Task: estimate the PBEsol result for GeSi5C5Sn (Pm) (-1% biaxial strain in the (001) plane).
Answer: longest distance from Ge to its first shell of neighbours 2.477 Å and strain normal to the (001) plane 0.591 %